Compound, Symmetry, System, Method, Remark, Cell volume per atom [Å³ per atom]
triclinic C26H10N4O4, #2, -, r²SCAN+rVV10, -, 10.6
WLi6, Fm-3m, -, r²SCAN, "doubtful: a missing or small moment may come from starting with too little spin, or none", 19.2
tetragonal intermetallic ZrIr2Au, #123, "ε_[001] = -2%, uniaxial", PBEsol, -, 15.8
monoclinic In2Al4N3As3, #8, -, PBEsol, -, 17.4